Calculations on the band of the C-O stretch of O bonded to C and Hf (mixed with the rock of CH3 bonded to C; the higher in wavenumber of 2 such; one mode per cell) at the reacting site after the step O-HfCl3* + iPrOH → O-HfCl2(OiPr)* + HCl (earlier: HfCl4 binds at O-H and loses Cl as HCl) on α-cristobalite SiO2(101) surface with 4.9 single silanol groups per nm² (in-plane cell area of 1.6 nm²) with PBEsol (remark: another conformer than in r2SCAN+rVV10; the product may have lower forms) yield a bond length averaged over the stretching bonds of 1.415 angstrom.